First-principles data

Calculations on gaseous AsS2 (name: arsenic disulfide) with ωB97M-V//ωB97X-D3(BJ) yield a contribution of sulfur 3p atomic orbitals to the molecular orbital holding the excess electron in the relaxed anion of 86 %, a contribution of arsenic 4p atomic orbitals to the molecular orbital holding the excess electron in the relaxed anion of 7 %, a contribution of arsenic 4s atomic orbitals to the molecular orbital holding the excess electron in the relaxed anion of 5 % and an excess-electron orbital RMS radius (optimised anion) of 1.9 Å.
Calculations on gaseous SFBr (name: bromofluorosulfur) with ωB97M-V//ωB97X-D3(BJ) yield a contribution of sulfur 3p atomic orbitals to the molecular orbital holding the excess electron in the relaxed anion of 81 %, a contribution of bromine 4p atomic orbitals to the molecular orbital holding the excess electron in the relaxed anion of 10 %, a contribution of fluorine 2p atomic orbitals to the molecular orbital holding the excess electron in the relaxed anion of 8 % and an excess-electron orbital RMS radius (optimised anion) of 1.6 Å.
With ωB97M-V//ωB97X-D3(BJ), we obtain for gaseous In(SH)3 (name: tris(sulfanyl)indium) a contribution of sulfur 3p atomic orbitals to the molecular orbital holding the excess electron in the relaxed anion of 33 %, a contribution of indium 5s atomic orbitals to the molecular orbital holding the excess electron in the relaxed anion of 31 %, a contribution of indium 5p atomic orbitals to the molecular orbital holding the excess electron in the relaxed anion of 26 %, a proportion of the additional electron's orbital in the relaxed negative ion not described by the free atoms' occupied shells of 7 % and an excess-electron orbital RMS radius (optimised anion) of 2.3 Å.